DFT results

Formula, Space group, Theory, Electron effective mass m_e* at 11° to [110] [m0], Electron effective mass m_e* at 17° to [11̄0] [m0], Electron effective mass m_e* at 16° from c [m0]
NdPSe4, P-1, r²SCAN+rVV10, 0.62, 0.72, 2.3